First-principles data

Q: What does r²SCAN give for Fe3SnAl2 (P4/mmm) (remark: doubtful: it relaxed to a cell whose proportions differ from the given one's by over 8%)?
A: The stiffness matrix element C44 is 32.85 GPa and the largest local magnetic moment (spin contribution) is 2.386 μ_B.

Task: estimate the GGA-PBEsol result for MgCd2Zn2S5 (R3m).
Answer: Debye temperature from elastic wave velocities 275.8 K

Task: estimate the PET-MAD-S 1.6 (machine-learned potential) result for CaLa<sub>2</sub>SiN (P4/mmm).
Answer: VRH shear modulus G 46.07 GPa, aggregate Young's modulus Y (VRH) 114.1 GPa, stiffness matrix element C11 145.3 GPa, stiffness matrix element C12 40.86 GPa, stiffness matrix element C13 38.80 GPa and stiffness matrix element C33 129.1 GPa

Q: What does HSE give for Sc<sub>2</sub>AlN<sub>3</sub> (Immm) (P = 5 GPa)?
A: The calculated energy band gap is 1.52 eV.

Q: What does HSE give for MgY<sub>3</sub>N (Pm-3m)?
A: The atomic volume is 23.2 A^3/atom.

Task: estimate the HSE result for Ta<sub>2</sub>Ir (I4/mcm).
Answer: calculated energy band gap 0.00 eV

Q: What does r²SCAN give for CuIn3As2Se2 (P-4m2)?
A: The formation energy from the elements is -0.47 eV per atom.

Q: What does HSE give for BeMgZn<sub>2</sub>S<sub>4</sub> (P-42m) (-1% (100) biaxial strain)?
A: The calculated energy band gap is 4.14 eV.

Task: estimate the PET-OMAD-S (machine-learned potential) result for AgCuHgSnTe<sub>4</sub> (I-4) (P = 4 GPa).
Answer: atomic volume 29.1 A^3/atom

Q: What does r²SCAN give for Mg<sub>4</sub>BeSe<sub>2</sub>Te<sub>3</sub> (Imm2)?
A: The calculated energy band gap is 2.56 eV.

Task: estimate the r²SCAN result for Li2B (R-3m) (on the lattice of Mg2B).
Answer: DOS within ~0.2 eV of E<sub>F</sub> 0.248 states/eV per atom, orientationally averaged unscreened plasma frequency 4.941 eV, intraband plasma frequency ω<sub>p</sub> (E ∥ ab) 5.600 eV, Drude plasma energy ħω_p along the c axis 3.245 eV, (ρλ)_avg over directions 15.53 10⁻¹⁶ Ω m² and bulk resistivity × MFP, basal plane 12.34 10⁻¹⁶ Ω m²

Q: What does r²SCAN give for Li<sub>2</sub>Ca<sub>2</sub>PAs (P-6m2)?
A: The atomic volume is 20.0 A^3/atom.

Q: What does r²SCAN give for BiInO<sub>3</sub> (Pna2<sub>1</sub>) (-1.2% (001) biaxial strain)?
A: The total energy per atom referenced to zero strain is 2.255 meV per atom and the mean in-plane normal stress in the tension-positive convention is -2.076 GPa.

Q: What does HISS give for Ca2SnSe2S2 (Pbam)?
A: The electron effective mass is 0.32 m_0.

Q: What does HSE give for Ge5S2SeTe2 (C2/m)?
A: The calculated energy band gap is 0.44 eV.

Q: What does rSCAN give for Mg<sub>2</sub>STe (P3m1)?
A: The atomic volume is 27.8 A^3/atom.

Task: estimate the r²SCAN result for BaSiF<sub>6</sub> (Fm-3m) (+4.5% (001) biaxial strain).
Answer: ε(0) 6.4

Q: What does GGA-PBEsol give for CuIn<sub>4</sub>AlTe<sub>8</sub> (P-42m)?
A: The hole conductivity effective mass (directional harmonic mean) is 0.164 m_0, the VRH shear modulus G is 15.46 GPa, the aggregate Young's modulus Y (VRH) is 39.28 GPa, the stiffness matrix element C11 is 40.95 GPa and the stiffness matrix element C12 is 20.03 GPa.

Q: What does BEEF-vdW give for TiV<sub>2</sub> (Cmmm)?
A: The atomic volume is 14.7 A^3/atom.

Q: What does GW (G0W0@PBE) give for Sc3InN4 (I4/mmm) (at 4.5 GPa)?
A: The calculated energy band gap is 1.62 eV.

Q: What does HSE give for BaAg<sub>2</sub>Al (R-3m) (cell parameters taken from BaCu<sub>2</sub>Al)?
A: The DOS within ~0.2 eV of E<sub>F</sub> is 0.409 states/eV per atom and the average Fermi velocity is 7.486 10⁵ m/s.

Task: estimate the MACE-MPA-0+D3(BJ) (machine-learned potential) result for BaPbZr<sub>2</sub>O<sub>6</sub> (Imm2).
Answer: VRH shear modulus G 61.76 GPa, aggregate Young's modulus Y (VRH) 161.2 GPa, highest Γ-point phonon frequency of the simulation cell 755.3 cm⁻¹, Poisson's ratio (Voigt–Reuss–Hill average) 0.305, speed of sound (longitudinal, polycrystalline) 5.615 km/s and transverse sound velocity v<sub>t</sub> of the polycrystalline aggregate 2.972 km/s

Task: estimate the PET-OMat-S (machine-learned potential) result for PtPdNi<sub>4</sub> (F-43m).
Answer: formation energy from the elements 0.03 eV per atom

Task: estimate the GGA-PBEsol result for Au<sub>4</sub>TeSe<sub>5</sub> (I4/m).
Answer: crystallographic density D<sub>x</sub> 10.52 g/cm^3, lattice parameter along the a axis 8.674 Å, c-axis length 5.497 Å and ⟨d⟩ from the Au site to its 6 NNs 2.721 Å